Simulation summary

TeS2 (space group P-3m1) / PBEsol (remark: doubtful: it includes the strain energy of another functional's geometry) / energy relative to the P212121 structure -134.7 meV/atom
GeH4 (space group Pmma, orthorhombic) / LDA (remark: doubtful: it includes the strain energy of another functional's geometry) / energy relative to the P212121 structure 156.5 meV/atom